Formula; Space group; Functional; Mg–O nearest-neighbor distance [Å]; Ti–O nearest-neighbor distance [Å]; V–O nearest-neighbor distance [Å]
Mg14O16TiV; #123; r2SCAN+U; 2.05; 2.12; 2.12